When the etch step (*O)3Si(CH3) + CF3(g) → (*O)3Si(CH2•) + CHF3(g) (CF3• taking H) on hydroxylated α-cristobalite SiO₂(101) (4.9 OH/nm², single silanols) (1.63 nm² surface cell) is calculated with transition-state theory on HSE06-D3(BJ)//r2SCAN+rVV10 with a ωB97M-V cluster correction (remark: r2SCAN+rVV10 missed its lab check on barriers; a barrierless path may exist; semilocal DFT tends to lower or remove radicals' barriers), the log10(r/s⁻¹) for barrier crossing per vacant site from the gas at 1 Torr and 25 °C is -4.7, the log10(r/s⁻¹) for barrier crossing per vacant site from the gas at 1 Torr and 250 °C is -1.9, the log10(r/s⁻¹) for barrier crossing per vacant site from the gas at 1 Torr and 600 °C is -0.1, the log base 10 of the per-second reaction rate constant of the adsorbed species at 25 °C is 2.8 and the log base 10 of the per-second reaction rate constant of the adsorbed species at 250 °C is 6.5.